{"compound": "Si dangling bond (backed by two Si and one O) with P in place of the Si near the interface of HfO2 on Si(001)", "system": "at a depth of 0.6 Å in Si, measured from interface 2 between its lower (001) face and HfO₂", "method": "HISS", "remark": "one site in one model; not checked against measurements", "passivation reaction energy (negative if exothermic) exchanging atoms with black P and Si (Fermi level at mid-gap of Si) [eV]": -0.46}